Simulation summary

RPBE gives a Ge dangling bond bonded to two Si atoms and one Ge atom near the interface between SiO2 and fully relaxed Si0.5Ge0.5(001) (0.5 Å into the Si0.5Ge0.5 from interface 2, total charge 0, reaction: Ge-H + H′2 → Ge-H′ + HH′) (remark: one path at one site in one model; the same calculation in HSE06 missed its lab check) a barrier for the forward reaction of 1.92 eV, an ETS − EFS of 1.91 eV and a reaction energy, ΔE of 0.00 eV.